Simulation summary

When Bi substituting for Sb (10-fold site) in Ni5Sb2 [P-1] (1 in 8) is calculated with r2SCAN meta-GGA, the near-Fermi-level density of states (DOS, window half-width ≈ 0.4 eV) is 0.736 states/eV per atom.
We ran HSE06 hybrid DFT on a neutral vacant Sr site in Sr₂RhCoSi₂ [P4̄m2, tetragonal] (24-atom cell, from the pure elements) (remark: doubtful: it includes the strain energy of another functional's geometry) and found that its formation energy E_f is 2.55 eV.
When a (101̄0)-oriented surface of FeCo₅ [P3̄m1, trigonal] (10.2 Å film) is calculated with HSE12s (remark: doubtful: the cells may differ in a second way, such as a distortion that only some of them made, so their differences needn't come from the stated change), the magnetization M is 2.22 μB per atom.
We ran DFT (PBEsol) on the (010) surface of Ca3Ni2Ga4 [C2/m] (6.4 Å film) and found that its workfunction is 3.54 eV.
We ran HSE06 hybrid DFT on a neutral Ga vacancy (site 3 of 3) in Mg6Ga5Al [Immm] (36-atom cell) and found that its near-Fermi-level density of states (DOS, window half-width ≈ 0.4 eV) is 0.318 states/eV per atom.
When a sheet of Pt4S3Se5 [Cm] (2 layers) is calculated with r²SCAN+D3(BJ)-ATM (remark: doubtful), the ionization energy is 5.13 eV.
When a neutral Y vacancy (next to 2 P and 3 S) in Y8P3S4 [C2/m] (30-atom cell, from the pure elements) is calculated with r2SCAN meta-GGA, the formation energy E_f is 2.75 eV.
When Zn at the Li position (site 2 of 2) in wurtz-kesterite Li₂CoSnS₄ (1 in 8) is calculated with HSE12s, the calculated largest eigenvalue gap in the neighborhood of the Fermi level is 2.239 eV, the calculated energy of the lowest unoccupied state relative to the highest occupied state is 0.398 eV, the net magnetic moment of the simulation cell (spin only) is 11 μ_B and the maximum site-projected spin moment is 2.697 μ_B. Experiment gives undoped Li2CoSnS4 (monoclinic, Pc) a band gap of 2.42 eV.
When a (112̄0)-oriented surface of RuCo₃ [P6̄m2, hexagonal] (6.4 Å film) is calculated with HSE06 hybrid DFT (remark: doubtful), the workfunction is 4.41 eV.
We ran r2SCAN meta-GGA on Ga₃Al₃N₅P [Cm, monoclinic] and found that its unit-cell parameter a is 12.13 Å, its unit-cell edge length b is 3.258 Å and its unit-cell parameter c is 7.711 Å.
We ran r²SCAN+rVV10 on a two-dimensional crystal of SrGe₂As₂ [R3̄m, rhombohedral] (2 layers) and found that its calculated band gap is 0.27 eV.
We ran HSE06 hybrid DFT on the (001) surface of Au6Ag5In [Immm] (18.2 Å film) and found that its workfunction is 4.46 eV.
When Pt2Pd6AsP [Cm] is calculated with PBEsol+DMFT, the calculated band gap is 0.00 eV.
When ordered Mo₀.₇₅W₀.₂₅ [Fm3̄m, cubic] is calculated with r2SCAN meta-GGA, the θD^el is 437.5 K.
When Cl at the S position (site 1 of 3) in PdNb₂S₆ [C2/m, monoclinic] (1 in 18) is calculated with mBEEF (remark: doubtful: it includes the strain energy of another functional's geometry), the ΔE_sub is -0.37 eV.
We ran r2SCAN meta-GGA on Sn at the As position in Pd₂AsTe [P2₁/c, monoclinic] (1 in 8) and found that its near-Fermi-level density of states (DOS, window half-width ≈ 0.4 eV) is 0.443 states/eV per atom.
When H at the Si position in wurtzite SiC (1 in 24) is calculated with r2SCAN meta-GGA, the net magnetic moment of the simulation cell (spin only) is 0.999 μ_B and the maximum site-projected spin moment is 0.375 μ_B.
We ran HSE06 hybrid DFT on a (100)-oriented surface of Cd₃Hg₂SeTe₄ [Imm2, orthorhombic] (9.1 Å film) and found that its mean nearest-neighbor separation is 2.738 Å, its film thickness (nucleus to nucleus) is 7.579 Å and its shortest nearest-neighbor distance is 2.613 Å.
We ran DFT (PBEsol) on the (100) surface of FeSO4 [Pmn21] (11.9 Å film) (remark: not the ground state) and found that its conduction band minimum below the vacuum level is 4.96 eV.
When Ti₈CO₄ [P4̄m2, tetragonal] is calculated with OFR2, the near-Fermi-level density of states (DOS, window half-width ≈ 0.4 eV) is 0.655 states/eV per atom.
We ran r2SCAN meta-GGA on Sr₂CoO₂Cl₂ [I4/mmm, tetragonal] (remark: doubtful: two programs disagree under PBEsol) and found that its near-Fermi-level density of states (DOS, window half-width ≈ 0.4 eV) is 0.099 states/eV per atom.
When MnCoPt₄Ni₈ [P1̄, triclinic] is calculated with DFT (PBEsol), the mean interatomic distance between manganese and its 12 nearest neighbouring atoms is 2.631 Å.
We ran EV93 on Mn at the Co position in FeCoAs [P31m, trigonal] (1 in 9) and found that its near-Fermi-level density of states (DOS, window half-width ≈ 0.4 eV) is 0.852 states/eV per atom, its spin polarisation in the vicinity of the Fermi level is -47.08 %, its net magnetic moment of the simulation cell (spin only) is 23.92 μ_B and its maximum site-projected spin moment is 2.610 μ_B.
We ran r2SCAN meta-GGA on Si at the N position (site 3 of 7) in Sc₃In₂Ga₂N₇ [R3m, rhombohedral] (14.3% Si) and found that its unit-cell parameter a is 3.211 Å, its unit-cell parameter c is 57.49 Å, its average nearest-neighbor distance at the 6-coordinate dopant site is 2.696 Å and its ΔV/V (per-atom volumes) is 9.492 %.
When a (001)-oriented surface of Sr₂Ag [C2/m, monoclinic] (15.0 Å film) is calculated with BEEF-vdW (remark: doubtful: it includes the strain energy of another functional's geometry), the surface energy is 0.48 J/m2.
When a (110)-oriented surface of Ni₅Cu [P4/mmm, tetragonal] (3.5 Å film) is calculated with SevenNet-0 (machine-learned potential), the surface energy is 1.93 J/m2.
When a (0001)-oriented surface of Ir₂Pt [P3̄m1, trigonal] (13.4 Å film) is calculated with HSE06 hybrid DFT, the calculated band gap is 0.00 eV.
When a (101̄0)-oriented surface of Hf₂Mn₃Fe [P6₃/mmc, hexagonal] (8.3 Å film) is calculated with r2SCAN meta-GGA (remark: doubtful), the near-Fermi-level density of states (DOS, window half-width ≈ 0.2 eV) is 0.798 states/eV per atom, the spin polarisation in the vicinity of the Fermi level is -5.76 % and the maximum site-projected spin moment is 3.875 μ_B.
When a neutral vacant Ba site in BaRh₂P₂ [I4/mmm, tetragonal] (25-atom cell) is calculated with HSE06 hybrid DFT, the near-Fermi-level density of states (DOS, window half-width ≈ 0.4 eV) is 0.447 states/eV per atom.
When a neutral Ga-on-Sb antisite in GaSb [R-3m] (28-atom cell) is calculated with r2SCAN meta-GGA, the calculated energy of the lowest unoccupied state relative to the highest occupied state is 0.000 eV.
When the (010) surface of SrYAuSe3 [P21/m] (4.1 Å film) is calculated with HSE06 hybrid DFT, the conduction band minimum below the vacuum level is 3.35 eV.
We ran SevenNet-0 (machine-learned potential) on a (112̄0)-oriented surface of CaPdZnGa [R3m, rhombohedral] (8.7 Å film) and found that its surface energy is 0.77 J/m2.